Crystal & Theory & Remark & Result \\
\hline
Al(C2H5)2Cl adsorbed on Al/Co-terminated CoAl(110) & rev-vdW-DF2 & - & ΔE_ZPE upon adsorption -0.04 eV; q_ads (Bader) -0.02 e; adsorbate-induced work function change, one adsorbate per 0.91 nm² -0.18 eV; wavenumber of the stiffest harmonic adsorbate mode 2980 1/cm \\
the reaction Mo(NH2)Cl2* → Mo(HCl)(NH)Cl* on Mo/N-terminated β-Mo2N(001) & harmonic transition-state theory on RPBE//rev-vdW-DF2 & only an estimate, as no saddle converged & decadic logarithm of the forward rate coefficient in s⁻¹ at 200 °C -7.9; decadic logarithm of the forward rate coefficient in s⁻¹ at 300 °C -4.0; decadic logarithm of the forward rate coefficient in s⁻¹ at 400 °C -1.3; log10 of the reverse rate constant in s⁻¹ at 300 °C 7.0 \\